DFT results

PbHgSeTe (space group P6₃mc), free-standing 2D crystal, 2 ML / PBEsol+D3(BJ) (remark: doubtful) / ionisation energy: 5.8 eV
(112̄0) Ga₂NAs surface (space group P3m1), 7.3-Å-thick slab / RPBE (remark: doubtful: it includes the strain energy of another functional's geometry) / specific surface energy: 0.0 J m⁻²